CrTaN2 in #123, with the lattice vectors of TiTaN2 by LAK → D(E) averaged from about 0.2 eV below to about 0.2 eV above E_F 0.405 states/eV per atom, avg. Fermi velocity v_F 6.625 10⁵ m/s, electron spin polarization in an energy window around E_F 18.31 %, highest spin magnetic moment among all atomic sites 3.049 μB
NiCoPt2 in Cmmm, +1% biaxial strain in the (010) plane by PBEsol → D(E) averaged from about 0.2 eV below to about 0.2 eV above E_F 1.273 states/eV per atom, avg. Fermi velocity v_F 2.956 10⁵ m/s, electron spin polarization in an energy window around E_F -59.40 %, highest spin magnetic moment among all atomic sites 1.885 μB, strain energy per atom 2.622 meV per atom, half-trace of the in-plane stress tensor (compression negative) 3.242 GPa